Calculated properties

compound; space group; case; theory; calculated VBM–CBM gap [eV]
monoclinic Ti2HfTe4Se2; C2/c; -; rev-vdW-DF2; 0.00
Ga5P4Sb; Cm; (010) surface, 5.9 Å film; DFT-PBEsol; 0.19